{"formula": "rhombohedral Ge₃PO₄F₃", "sg": "No. 146", "xc": "DFT-HSE06", "calculated direct gap E_g^dir [eV]": 5.72, "calculated SOC-corrected band gap [eV]": 5.57}
{"formula": "monoclinic Zr₂RaF₁₀", "sg": "No. 15", "xc": "DFT-r2SCAN", "mean Ra Bader volume [Å³]": 28.2, "mean Zr Bader volume [Å³]": 9.7, "mean F Bader volume [Å³]": 15.3}
{"formula": "triclinic FrHS₂O₇", "sg": "No. 2", "xc": "DFT-r2SCAN", "valence-band separation E_v1 − E_v2 [eV]": 0.01}
{"formula": "Ca6Zn5Ga", "sg": "Cmmm", "xc": "DFT-r2SCAN", "C44 [GPa]": 36.7, "C55 [GPa]": 37.5, "C66 [GPa]": 15.9}
{"formula": "monoclinic aluminium niobate", "sg": "No. 12", "xc": "DFT-HSE06", "calculated band-gap energy [eV]": 4.50}
{"formula": "rhombohedral Nb₃WP₆O₂₄", "sg": "No. 146", "xc": "r2SCAN+U", "modulus of rigidity (G) [GPa]": 39.2, "elastic modulus [GPa]": 97.4, "Poisson ratio (ν)": 0.24, "calculated density [g/cm^3]": 3.52, "K [GPa]": 60.8, "universal elastic anisotropy index": 1.5}
{"formula": "HP-clinoenstatite magnesium metasilicate", "xc": "r2SCAN shifted to the HSE06 gap", "photon energy hν at the 1 per micron onset of direct absorption [eV]": 6.94, "calculated E_onset − E_g [eV]": 0.30, "photon energy hν at the 10 per micron onset of direct absorption [eV]": 8.19, "optical absorption coefficient for vertical transitions at a wavelength of 589 nm [per μm]": 0.00, "maximum theoretical PV efficiency for a 0.5-micrometer-thick absorber (direct absorption only) [%]": 0.0}
{"formula": "tetragonal RuMgSbO₆", "sg": "No. 102", "xc": "DFT-r2SCAN", "Néel temperature [K]": 23, "mean-field ordering temperature [K]": 50, "paramagnetic Curie temperature θ_p [K]": -89, "bandwidth of the spin-wave dispersion [meV]": 11, "maximum magnon propagation speed [km s⁻¹]": 4.5, "spin-wave velocity along the slowest direction [km s⁻¹]": 0.87}